First-principles data

At the PET-OMat-S (machine-learned potential) level, Sr2ScAuS6 (Fm-3m) shows a lowest zone-center optical phonon frequency (negative if imaginary) of -138.4 cm^-1.
According to DFT-PBEsol, In5BiSe4 (Immm, no. 71) has a lowest zone-center optical phonon frequency (negative if imaginary) of 21.92 cm^-1.
At the MACE-MPA-0+D3(BJ) (machine-learned potential) level, Na3VTe4 (R3m, no. 160) shows a lowest zone-center optical phonon frequency (negative if imaginary) of 46.66 cm^-1.
According to rVV10, C6H2Br2N2O (P2_12_12_1, no. 19) has a lowest zone-center optical phonon frequency (negative if imaginary) of 18.38 cm^-1.